Computed values

With r²SCAN, we obtain for Zr2MoRu (space group Fm-3m) an E_form of -0.3 eV atom⁻¹. With HISS+SOC, we obtain for Rb₂Au₂HfS₄ (space group C222, orthorhombic) (on the lattice of Rb2Ag2HfS4) a calculated min. direct gap of 2.538 eV.